Calculated properties

monoclinic La4Rh2Ag5 [P2/m, #10] / r2SCAN / CIE 1976 lightness 77 / CIE a* 2 / CIELAB b* 5 / chroma C* 5
orthorhombic La3Rh2Pt2Ge4 [Immm, #71] / r2SCAN / CIE 1976 lightness 70 / CIE a* 3 / CIELAB b* -1 / chroma C* 3